Simulation summary

Q: What does GFN1-xTB (tight binding) give for Ga4InP3As2 (R3m) (under uniaxial strain of +3% in the [0001] direction)?
A: The volume per atom is 24 Å³/atom.

Q: What does rSCAN give for Mo3WS8 (Pmm2) (remark: doubtful)?
A: The CBM effective mass is 0.71 m₀.

Task: estimate the DFT-PBEsol result for AlGaIn2Sb4 (Pmm2) (under uniaxial strain of -1.5% in the [010] direction).
Answer: volume per atom 31 Å³/atom

Task: estimate the PET-MAD-S 1.6 (machine-learned potential) result for TiCu (P4/nmm) (-4.5% biaxial strain in the (001) plane).
Answer: softest optical mode frequency at q = 0 (negative if unstable) 189.2 cm^-1

Q: What does SevenNet-l3i5+D3(BJ) (machine-learned potential) give for lithium gallium oxide (P4/mmm) (remark: without LO-TO splitting)?
A: The top zone-centre optical mode is 640 cm^-1.

Q: What does DFT (LDA) give for SrKCO3F (P-6m2) (under uniaxial strain of +1.5% in the [0001] direction)?
A: The ΔE vs. the undeformed cell is 1.352 meV per atom and the tension-positive uniaxial stress is 1.883 GPa.

Q: What does DFT-PBE give for Cu2CsBr3 (Cmcm) ((001)-plane biaxial strain: -3.6%, cell clamped out of plane)?
A: The ε∞ (isotropic average) is 3.716 and the n∞ (orientational average) is 1.928.

Q: What does DFT-PBEsol give for silicon dioxide (Ima2) ((001) in-plane biaxial strain of -1.2%)?
A: The lattice constant a is 9.710 angstrom, the b-axis length is 8.535 angstrom, the unit cell dimension c is 5.137 angstrom, the ρ is 1.875 g/cm3, the ⟨dNN⟩ is 1.613 angstrom and the d_min(O–first shell) is 1.606 angstrom.
Experiment gives unstrained SiO2 (amorphous, fused quartz fiber) a density of 2.2 g/cm³.